DFT results

## Sn2LaCa3 [P-3m1]
PBE results
remark: doubtful: the cell and its end members may not have kept one structure
energy of mixing from La2Sn and Ca2Sn in the P63/mmc structure: 22.71 meV/atom

## SnLaCa [P63/mmc]
r²SCAN results
remark: doubtful: the cell and its end members may not have kept one structure
energy of mixing from La2Sn and Ca2Sn in the P63/mmc structure: 9.968 meV/atom